| Crystal | Symmetry | System | Theory | Remark | Isotropic ⁸⁹Y hyperfine coupling a [MHz] | Axial ⁸⁹Y hyperfine coupling b (A∥ = a + 2b) [MHz] |
|---|---|---|---|---|---|---|
| cubic Y2O3 | Ia-3 | pair made of an O vacancy and an Y vacancy (VO–VY), charge -2, spin 1/2, on the Y site with 6 O at a mean 2.28 Å, about C1 symmetry, nucleus: Y with 5 O at 2.11 to 2.34 Å, 3.7 Å from the atom with the most spin | PBEsol on HSE06 geometries | hardly checked against measurements for such a metal; the orbital term is left out, and may be large; the isotropic part lacks core polarization | -34.4 | -3.62 |